Simulation summary

According to rSCAN, barium chloride in Pnma (ε_biax = -0.75% in the (100) plane) (remark: doubtful) has a hole effective mass mh* harmonically averaged over directions of 1.169 m_e.